Computed values

Q: What does r2SCAN+D3(BJ) give for C₇H₄Br₂Se in P2₁/m?
A: The formation energy is 0.1 eV/atom.

Experiment gives U3Si (I4/mcm) a formation enthalpy of -22 kcal/mol (298 K).
Q: What does r2SCAN meta-GGA give for tetragonal U₃Si?
A: The formation energy is -0.2 eV/atom.

Task: estimate the optB86b-vdW result for W₂IrCo₂Si₄ in P3m1 (remark: doubtful: it includes the strain energy of another functional's geometry).
Answer: formation energy -0.2 eV/atom

Q: What does MS0 give for Ti2NbB4 in Immm?
A: The formation energy is -0.9 eV/atom.